hybrid DFT (HSE06) run on rhombohedral InCa2IO6 [R3, rhombohedral] finished: calculated energy gap = 2.83 eV
CAM-B3LYP run on In3AlAs2Sb2 [Cmm2], +1% uniaxial strain along [010] finished: calculated energy gap = 2.72 eV
hybrid DFT (HSE06) run on rhombohedral AgBaCl6 [R-3m, rhombohedral] finished: calculated energy gap = 0.00 eV
r2SCAN+D3(BJ) run on tetragonal AlZn2AgSe4 [I-42m, tetragonal] finished: calculated energy gap = 1.73 eV